Calculated properties

aqueous SiF3-OSiH3 + HF2⁻ reaction (Si–O cleavage, SiO2 cluster model), no further explicit waters, etchant at 1 mol/L, associative path by PBE0-D3(BJ)/SMD//B3LYP-D4 (remark: this method missed its lab check; with so few waters the separated reactants lie too high, so the etchant seems too reactive) => Gibbs energy of the first intermediate relative to the separated reactants (adduct, 25 °C) -24.5 kJ/mol, Gibbs energy of the second transition state relative to the separated reactants (Si-F forms and H transfer, 25 °C) 37.5 kJ/mol, Gibbs energy of the second intermediate relative to the separated reactants (adduct, 25 °C) -31.6 kJ/mol, Gibbs energy of the third transition state relative to the separated reactants (Si-O breaks, 25 °C) -24.8 kJ/mol, Gibbs energy of the product complex relative to the separated reactants (25 °C) -44.5 kJ/mol
the aqueous cleavage of the Ge-O bond of GeCl(OH)2-OGeH3 (a cluster model of GeO2) by H3PO4, 3 further explicit waters, etchant at 1 mol/L, associative path by LC-ωPBE-D3(BJ)/SMD//B3LYP-D4 (remark: this method missed its lab check) => Gibbs energy of the first intermediate relative to the separated reactants (adduct, 25 °C) 5.7 kJ/mol
attack of HF(aq) that breaks the Si–N bond of SiF3-N(SiH3)2 (a cluster representing silicon nitride), 6 further explicit waters, etchant at 1 mol/L, associative path by ωB97M-V/SMD//B3LYP-D4 (remark: this method missed its lab check) => Gibbs energy of the first intermediate relative to the separated reactants (adduct, 25 °C) -15.3 kJ/mol, Gibbs energy of the second transition state relative to the separated reactants (Si-O forms, 25 °C) 16.2 kJ/mol, Gibbs energy of the second intermediate relative to the separated reactants (adduct, 25 °C) 8.1 kJ/mol, Gibbs energy of the third transition state relative to the separated reactants (2 H transfers, 25 °C) 11.8 kJ/mol, Gibbs energy of the third intermediate relative to the separated reactants (adduct, 25 °C) -34.4 kJ/mol, Gibbs energy of the fourth transition state relative to the separated reactants (H transfer, 25 °C) -26.5 kJ/mol
H3PO4-mediated Si–O bond scission in the SiO2 model cluster Si(OSiH3)(OH)F-OSiH3 in water, 3 further explicit waters, etchant at 1 mol/L, associative path by r2SCAN-D4/SMD//B3LYP-D4 (remark: this method missed its lab check; a structure keeps a stray imaginary mode) => Gibbs energy of the first intermediate relative to the separated reactants (adduct, 25 °C) 27.8 kJ/mol
H3PO4-mediated Si–O bond scission in the SiO2 model cluster SiF3-OSiH3 in water, 3 further explicit waters, etchant at 1 mol/L, associative path by LC-ωPBE-D3(BJ)/SMD//B3LYP-D4 (remark: this method missed its lab check) => Gibbs energy of the first intermediate relative to the separated reactants (adduct, 25 °C) 7.9 kJ/mol
Si-H bond of SiF3-H broken by aqueous OH⁻ in the presence of N(CH3)4⁺, 3 further explicit waters, etchant at 1 mol/L, its parts already together, associative path by ωB97M-V/SMD//B3LYP-D4 (remark: this method missed its lab check) => Gibbs energy of the first intermediate relative to the separated reactants (adduct, 25 °C) -83.8 kJ/mol, Gibbs energy of the second intermediate relative to the separated reactants (adduct, 25 °C) -51.1 kJ/mol, Gibbs energy of the third transition state relative to the separated reactants (Si-H breaks and 3 H transfers, 25 °C) 17.2 kJ/mol, Gibbs energy of the product complex relative to the separated reactants (25 °C) -165.3 kJ/mol
the aqueous cleavage of the Si-O bond of Si(OSiH3)3-OH (a cluster model of SiO2) by HF with H3PO4, 3 further explicit waters, etchant at 1 mol/L, its parts already together, associative path by ωB97M-V/SMD//B3LYP-D4 (remark: this method missed its lab check) => Gibbs energy of the first intermediate relative to the separated reactants (adduct, 25 °C) 41.9 kJ/mol